Compound & System & Method & Remark & ΔE vs the average O site for the +1 charge state [eV] \\
\hline
hydrogen interstitial defect in amorphous In-Ga-Zn oxide of metal composition In:Ga:Zn = 4:1:1 & mean over O sites bonded to 2 In + 1 Ga & r2SCAN & a learned potential made the glass; not checked against measurements & -0.10 \\